Simulation summary

| Compound | Space group | Case | Functional | Remark | Shortest Pd–O separation, defect charge +4 [Å] | Shortest Pd–O separation, defect charge +2 [Å] | Shortest Pd–O separation, defect charge +1 [Å] | Shortest Pd–O separation, defect charge 0 [Å] | Shortest Pd–O separation, defect charge -1 [Å] |
|---|---|---|---|---|---|---|---|---|---|
| HfO2 | P42/nmc | interstitial Pd | HSE | this charge state isn't settled | 1.95 | 1.95 | 2.11 | 2.13 | 2.18 |